Computed values

With DFT-PBEsol, we obtain for CsRbAu$_2$S$_4$ (P4/m) (remark: doubtful) a directionally averaged hole effective mass (harmonic mean) of 0.783 m₀.

With DFT (LDA), we obtain for the (11$\bar{2}$0) Al$_2$B$_2$P$_3$Sb surface (R3m) (t$_{film}$ = 5.5 Å) (remark: doubtful: it includes the strain energy of another functional's geometry) a specific surface energy of 1.15 J/m².